Simulation summary

[r2SCAN+rVV10] (10-14)-oriented Ge4TeSe3 surface (R3m, no. 160): surface energy per unit area = 0.33 J/m2
[r²SCAN] TaBa2O5 (P-1, no. 2): formation enthalpy = -3.02 eV atom⁻¹
[r2SCAN+U] Ni6O7 (P-1, no. 2) (remark: the magnetic order is undecided): largest atomic magnetic moment = 1.59 μB, magnetization = 0.00 T, absolute value of the spin polarization at E_F = 0.00 %, FM stabilisation energy against the most favourable competing order = -3 meV per magnetic atom
[r2SCAN+U] AlMn4F15 (C2/c, no. 15): formation enthalpy = -2.98 eV atom⁻¹
[r2SCAN+U, without spin-orbit coupling, averaged at 300 K, over all directions] CuFeSc2O5 (P-6m2): ⟨m_h*⟩ = 3.87 m₀
[r²SCAN] SrMgIn2O5 (Pbam): formation enthalpy = -2.32 eV atom⁻¹
[r²SCAN] LaYO3 (Ibca): shear modulus of elasticity = 51 GPa, E-modulus = 136 GPa
[r²SCAN] Re3WC4 (P-6m2, no. 187): bulk elastic modulus = 422 GPa